First-principles data

When GeKS4Sc4 (R-3m) is calculated with DFT-r2SCAN, the net magnetic moment μ is 0.0 Bohr magnetons per atom. When SrCaHf2O6 (R3) is calculated with r2SCAN+rVV10, the net magnetic moment μ is 0.0 Bohr magnetons per atom. We ran DFT-r2SCAN on ZnCuLiGeS$_{4}$ (#82) and found that its net magnetic moment μ is 0.0 Bohr magnetons per atom. When Na2BaCuGaSi3 (Pmn21) is calculated with r2SCANh, the net magnetic moment μ is 0.0 Bohr magnetons per atom. When the Na-Ca-Mg-Pd compound Na$_{4}$CaMgPd$_{4}$ (#65) is calculated with DFT-r2SCAN, the net magnetic moment μ is 0.0 Bohr magnetons per atom. When nickel tin telluride (Ni$_{9}$Sn$_{4}$Te$_{8}$) (#194) is calculated with DFT (LDA), the net magnetic moment μ is 0.0 Bohr magnetons per atom. When Fe$_{4}$NiCu$_{2}$LaO$_{12}$ (#71) is calculated with r2SCAN+U, the net magnetic moment μ is 0.0 Bohr magnetons per atom. When calcium zinc gallium oxide (CaZnGa$_{4}$O$_{8}$) (#216) is calculated with HSEsol, the net magnetic moment μ is 0.0 Bohr magnetons per atom. When Mn$_{2}$Cu$_{10}$Sb$_{4}$S$_{13}$ (#121) is calculated with DFT-HSE06, the net magnetic moment μ is 0.0 Bohr magnetons per atom. When Pb2Hf4N3 (P-3m1) is calculated with DFT-r2SCAN, the net magnetic moment μ is 0.0 Bohr magnetons per atom. We ran DFT-PBEsol on the Zr-Ag-In-Ga compound Zr$_{30}$Ag$_{5}$In$_{12}$Ga (#97) (remark: the magnetic order is undecided) and found that its net magnetic moment μ is 0.2 Bohr magnetons per atom. We ran DFT-HSE06 on potassium palladium sulfide (K$_{2}$PdS) (#67) and found that its net magnetic moment μ is 0.0 Bohr magnetons per atom.